With r²SCAN on r²SCAN+rVV10 geometries, we obtain for a surface Ti atom (bonded to 3 O, and to O and C of the adsorbate; 0.7 Å above the adsorbate-free surface's top heavy atom) beside intact adsorbed benzaldehyde on TiN(111) with a complete O monolayer at the would-be N positions and 1/3 ML of H bound to O (surface coverage 1.08 nm⁻²) (remark: an idealized termination; a bond of the surface opens) a Bader charge on Ti in the ground state of 2.04 e and a net Bader charge of the core-ionized titanium atom, core-hole charge included of 1.72 e.